Calculated properties

Compound & Symmetry & System & Functional & Remark & Result \\
\hline
orthorhombic ordered W0.5Mo0.5Se2 & Pmma & sheet, 1 layer & PBE+D3(BJ) & - & mean nearest-neighbor separation 2.532 Å; distance between the outermost atomic planes 3.361 Å; unit-cell parameter a 3.282 Å; unit-cell parameter b 5.687 Å \\
hexagonal GaS (gallium(II) sulfide) & P63mc & sheet, 3 layers & r2SCAN+D3(BJ) & - & mean nearest-neighbor separation 2.326 Å; distance between the outermost atomic planes 20.08 Å; mean spacing of neighbouring layers 7.751 Å \\
monoclinic MoAs2 (molybdenum diarsenide) & C2/m & (1 0 0) facet, 7.9 Å film & DFT (r2SCAN) & - & mean nearest-neighbor separation 2.564 Å; separation of the film's two opposite outermost atomic planes 6.194 Å; minimum interatomic distance 2.516 Å \\
ferroelectric LN(11-20) surface & R3c & 5.1 Å film & DFT (PBEsol) & - & mean nearest-neighbor separation 1.853 Å; separation of the film's two opposite outermost atomic planes 4.734 Å; minimum interatomic distance 1.785 Å \\
trigonal PdNi2(11-20) surface & P-3m1 & 3.9 Å film & DFT (PBEsol) & - & mean nearest-neighbor separation 2.383 Å; separation of the film's two opposite outermost atomic planes 2.733 Å; minimum interatomic distance 2.246 Å \\
monoclinic CaSb2 (calcium diantimonide) & P21/m & (0 1 0) facet, 8.6 Å film & DFT (PBE) & - & mean nearest-neighbor separation 3.008 Å; separation of the film's two opposite outermost atomic planes 6.628 Å; minimum interatomic distance 2.851 Å \\
VCoB2 & I-4m2 & (100) surface, 7.4 Å film & DFT (PBEsol) & - & mean nearest-neighbor separation 1.933 Å; separation of the film's two opposite outermost atomic planes 5.832 Å; minimum interatomic distance 1.737 Å \\
tetragonal CuMnAs(1 0 0) surface & P4/nmm & 3.5 Å film & DFT (PBEsol) & not the ground state & mean nearest-neighbor separation 2.431 Å; separation of the film's two opposite outermost atomic planes 2.216 Å; minimum interatomic distance 2.423 Å \\
orthorhombic Al3AsSb2(0 1 0) surface & Imm2 & 12.7 Å film & DFT (r2SCAN) & - & mean nearest-neighbor separation 2.532 Å; separation of the film's two opposite outermost atomic planes 11.12 Å; minimum interatomic distance 2.436 Å \\
hcp Ir & P63/mmc & (10-10) surface, 11.9 Å film & DFT (PBE) & - & mean nearest-neighbor separation 2.687 Å; separation of the film's two opposite outermost atomic planes 10.02 Å; minimum interatomic distance 2.658 Å \\
Cd2ZnCl6 & C2/m & sheet, 2 layers & PBE+D3(BJ) & - & mean nearest-neighbor separation 2.551 Å; distance between the outermost atomic planes 8.847 Å; mean spacing of neighbouring layers 5.887 Å \\
LiHg3 & - & (0001) film, about 7 Å thick, with Zn for the outermost Hg & DFT (PBEsol) & - & mean nearest-neighbor separation 2.773 Å; distance between the outermost atomic planes 4.510 Å; nearest-neighbor distance between a substituted site and the rest of the film 2.729 Å \\
β-tungsten disilicide(0001) surface & - & 11.1 Å film & DFT (PBE) & - & mean nearest-neighbor separation 2.506 Å; separation of the film's two opposite outermost atomic planes 8.996 Å; minimum interatomic distance 2.441 Å \\
rhombohedral BiSbSeTe2 & R3m & sheet, 1 layer & PBE+D3(BJ) & - & mean nearest-neighbor separation 3.010 Å; distance between the outermost atomic planes 7.183 Å; unit-cell parameter a 4.218 Å \\
CoCu3 & Fm-3m & (110) surface, 8.1 Å film & DFT (PBE) & - & mean nearest-neighbor separation 2.466 Å; separation of the film's two opposite outermost atomic planes 6.369 Å; minimum interatomic distance 2.456 Å \\
monoclinic W3Ge2Si4(0 1 0) surface & C2/m & 6.9 Å film & DFT (PBEsol) & - & mean nearest-neighbor separation 2.533 Å; separation of the film's two opposite outermost atomic planes 4.887 Å; minimum interatomic distance 2.487 Å \\